Simulation summary

According to r2SCAN, Mo12GeSi3 in Pmmm has a calculated density of 9.25 g/cm³, an energy above the lowest-energy combination of other phases of 0 meV/atom, an E_coh of 5.63 eV per atom and a total DOS at the Fermi energy of 0.45 per eV per atom.

At the r2SCAN level, LuBiO3 in No. 161 shows a calculated density of 9.41 g/cm³, an energy above the lowest-energy combination of other phases of 42 meV/atom and an E_coh of 5.56 eV per atom.